Computed values

Task: estimate the HSE12 result for In₄Al₄Se₇S (No. 6).
Answer: calculated E_gap 1.5 eV

Q: What does r2SCAN meta-GGA give for O substituting for F (site 1 of 2) in AgBF4 (Cmcm) (1 in 24)?
A: The total magnetic moment per cell is 1 μ_B and the maximum spin magnetic moment on a single atom is 0.342 μ_B.